Simulation summary

## double perovskite NaBa$_{2}$IO$_{6}$, 600 K
r2SCAN results
Λ$_{median}$ of heat-carrying phonons: 9.0 nm
median velocity of the phonons responsible for heat conduction: 2.6 km/s
median relaxation time of heat-carrying phonons: 4.1 ps